DFT results

DFT-PBEsol run on orthorhombic Ce2O2Cl5 [Cmmm, No. 65], (010) biaxial strain, ε = -0.75% (remark: doubtful) finished: density of states within about 0.2 eV of the Fermi level = 0.673 states/eV per atom
DFT-r2SCAN run on InYS2 [Cmme] finished: volume = 23 Å³ per atom
B1WC run on monoclinic ordered Cd0.8Hg0.2Te0.4Se0.6 [Cm, No. 8], (100) biaxial strain, ε = +3% (remark: doubtful) finished: calculated band gap = 0.4 eV
DFT-r2SCAN run on triclinic C4N5S3 [P-1, No. 2], P = 4 GPa finished: density of states within about 0.4 eV of the Fermi level = 0.147 states/eV per atom
rMGGAC run on rhombohedral CdBe4SSe4 [R3m, No. 160] finished: calculated smallest direct gap = 2.367 eV
DFT-r2SCAN run on tetragonal dimanganese boride (Mn2B) [I4/mcm, No. 140], P = 4 GPa finished: lattice constant a = 5.004 Å, lattice constant c = 4.055 Å, density = 7.896 g/cm³, mean distance to the nearest neighbour = 2.102 Å, shortest distance from B to its first shell of neighbours = 2.028 Å, longest distance from B to its first shell of neighbours = 2.139 Å; vs lab value: Mn2B (tetragonal, I4/mcm) at ambient pressure: a = 5.149, c = 4.209 Å, density 7.2 g/cm³ (298 K)
r²SCAN+D3(BJ)+SOC run on tetragonal Hf2Ge [I4/mcm, No. 140] finished: volume = 19 Å³ per atom
DFT-r2SCAN run on tetragonal BeCu2HfTe4 [I-4, No. 82] finished: volume = 27 Å³ per atom